Simulation summary

compound & space group & system & theory & remark & electron affinity χ [eV] \\
\hline
cubic magnesium carbide (Mg$_{2}$C) & Fm-3m & (111) surface, 18.8 Å thin film & HSE06 & - & 1.75 \\
monoclinic SrCF(010) surface & C2/m & 8.1 Å thin film & PBEsol & - & 1.42 \\
tetragonal magnesium zinc tungsten nitride (MgZn$_{2}$WN$_{4}$) & I-42m & (100) surface, 7.0 Å thin film & r²SCAN & - & 5.53 \\
monoclinic Cd$_{2}$HgSeTe$_{2}$(010) surface & Cm & 9.0 Å thin film & MS2 & - & 4.12 \\
orthorhombic ordered Ga$_{0.4}$Al$_{0.6}$As$_{0.6}$Sb$_{0.4}$(100) surface & Imm2 & 6.2 Å thin film & r²SCAN & - & 4.85 \\
Sr2CuP2O8 & C2/m & (001) surface, 12.6 Å film & PBEsol & not the ground state & 4.91 \\
tetragonal ordered In$_{0.8}$Al$_{0.2}$P$_{0.8}$Sb$_{0.2}$(100) surface & I-4m2 & 4.2 Å thin film & PBEsol & - & 3.71 \\
Rb2In2As2O & C2/m & (010) surface, 6.4 Å film & r²SCAN & - & 3.15 \\